With r²SCAN+rVV10, we obtain for trirutile Bi2MgO6(100) covered by tetragonal Ti5Si4(001) (remark: this method failed a lab check: work of separation) a separation work of 6.31 J/m2.
Calculations on a stack of two CaI2 monolayers with r²SCAN+rVV10 yield an interfacial work of separation of 0.159 J/m2, an interfacial shear stiffness of 8.0 GPa/nm and an interlayer distance between facing atomic planes of 3.449 Å.
Calculations on TiAl(101) bonded to CrB-structured VB(101) with r²SCAN+rVV10 yield an ideal work of separation (W_sep) of 3.81 J/m2, an adhesion energy Wad (capped at twice the metal's surface energy) of 3.81 J/m2, a Young contact angle θY of 30 deg and a metal–substrate distance of 1.70 Å.
Calculations on sulvanite-type Cu3TaTe4(110) covered by tetragonal CuAlSe2(101) with r²SCAN+rVV10 yield a separation work of 0.60 J/m2, a minimum interfacial distance of 2.28 Å and a dipole potential step across the interface of 0.88 eV.